DFT results

pyridine adsorbed on α-cristobalite SiO2(101) with 4.9 single silanols per nm², coverage 0.61 per nm², intact | r²SCAN+rVV10 | d_min(H···N) for O-H···N hydrogen bonds donated by the surface 1.60 angstrom